Calculated properties

According to DFT (LDA), parallel bilayer GaSe (lower)/MgBr2 (upper) under interlayer sliding (initial stacking AbbA BcA, final stacking AbbA CaB) (stacking written from the bottom layer up, anion sites capitalized, lattice mismatch fully accommodated by strain) (remark: not checked against measurements; the LDA lacks long-range dispersion) has an interlayer binding energy (in AbbA BcA stacking) of 7.63 meV/Å².